Calculated properties

ZnFeMn$_2$ (No. 123); PET-OMat-S (machine-learned potential) (remark: doubtful: it relaxed to a cell whose proportions differ from the given one's by over 8%); formation energy: 0.07 eV/atom
double perovskite YBa$_2$SbO$_6$; optB88-vdW; formation energy: -3.02 eV/atom
Sc$_3$Sb$_2$Se (No. 71); r²SCAN+SOC; formation energy: -1.37 eV/atom
Na$_2$Te$_5$ (No. 12); MS2 (remark: doubtful: it includes the strain energy of another functional's geometry); formation energy: -0.41 eV/atom
AsAlNP (P2221); DFT (r2SCAN); formation energy: -0.11 eV/atom
V2WC2 (R3m); rVV10 (remark: doubtful: it includes the strain energy of another functional's geometry); formation energy: -0.31 eV/atom
Zn2Cd2SeTe3 (C2); DFT (r2SCAN); formation energy: -0.61 eV/atom
YGaH6 (R-3m); DFT (PBEsol); formation energy: -0.05 eV/atom
NbScO$_4$ (No. 141); hybrid DFT (HSE06); formation energy: -3.12 eV/atom
Zn$_2$CdS$_2$Se (No. 36); DFT (r2SCAN); formation energy: -0.90 eV/atom
YRu2B2 (I4/mmm); hybrid DFT (HSE06); formation energy: -0.65 eV/atom
MoW$_2$Si$_2$C$_5$ (No. 156); DFT (r2SCAN); formation energy: 0.27 eV/atom
Pt2Ag3 (R-3m); hybrid DFT (HSE06); formation energy: -0.07 eV/atom
CuAu-type GaCuS$_2$; r²SCAN+D3(BJ) (remark: doubtful: it includes the strain energy of another functional's geometry); formation energy: -0.75 eV/atom
ordered Mg$_{0.5}$Zn$_{3.5}$S$_3$O (No. 156); SevenNet-l3i5 (machine-learned potential); formation energy: -1.00 eV/atom
Rh$_3$PtSr$_2$ (No. 166); MACE-MPA-0 (machine-learned potential); formation energy: -0.45 eV/atom